{"compound": "α-cristobalite SiO2(101) with 4.9 single silanols per nm²", "system": "band of the bend of OH bonded to Si (mixed with the Si-O stretch of OH bonded to Si; motion of the slab's own bonds; the lower in wavenumber of 2 such; one mode per cell) at the reacting site before the step O-SiMe3* + Sn(NMe2)4 → O-Sn(NMe2)3* + SiMe3(NMe2) (earlier: SiMe3(NMe2) binds at O-H and loses NMe2 as HNMe2), 1.6 nm² cell", "method": "PBEsol", "remark": "such values missed their lab check in r2SCAN+rVV10", "wave number (harmonic) [cm^-1]": 874}
{"compound": "monoclinic hafnium dioxide", "system": "Lu-Li pair (Lu_Hf–Li_i), charge +1, spin 1/2, about C1 symmetry, nucleus: O with 3 Hf at 2.04 to 2.17 Å, 2.72 Å from the atom with the most spin", "method": "r2SCAN on HSE06 geometries", "¹⁷O NQCC [MHz]": -1.43, "N↑ − N↓ in the atom's Voronoi cell [electrons]": 0.086}